amorphous InGaZnO4 (cooled at 270 K/ps), Ga atom (bonded to 4 O; 3.82 Å from the defect) at an O vacancy (charge +2; the missing O was bonded to 2 In and 1 Ga; nearest metals In at 2.6 Å, In at 2.6 Å, Zn at 2.8 Å, In at 2.9 Å and Ga at 3.1 Å) by r2SCAN meta-GGA (remark: not checked against measurements; a learned potential made the glass; without the cell's charged background, about 0.2 eV higher per unit of positive charge; with the core hole its sign may differ) → initial-state Ga 1s binding-energy shift (relative to its element's mean in the defect-free film) 0.20 eV, initial-state Ga 1s binding-energy shift (relative to the same atom without the defect) 0.16 eV
Ga2O3 in the amorphous state, Ga atom (bonded to 4 O; 3.53 Å from the defect) at an O vacancy (charge +2; the missing O was bonded to 3 Ga; nearest metals Ga at 2.4 Å, Ga at 2.4 Å, Ga at 3.0 Å, Ga at 3.2 Å and Ga at 3.5 Å) by r2SCAN meta-GGA (remark: not checked against measurements; a learned potential made the glass; includes a lasting rearrangement of the glass; without the cell's charged background, about 0.2 eV higher per unit of positive charge; with the core hole its sign may differ) → initial-state Ga 1s binding-energy shift (relative to its element's mean in the defect-free film) 0.17 eV, initial-state Ga 1s binding-energy shift (relative to the same atom without the defect) 0.22 eV